Simulation summary

an O vacancy near the amorphous Al₂O₃/β-Ga₂O₃(2̄01) interface (a-Al₂O₃ side of interface 1, d = 5.0 Å) was studied in DFT-HSE06 (remark: one site in one model; one charge is only metastable; a lower structure may be missing; this method missed its lab check), where its ε(+2/+1) − E_VBM(β-Ga₂O₃) equals 4.99 eV and its ε(+2/0) − E_VBM(β-Ga₂O₃) equals 4.53 eV.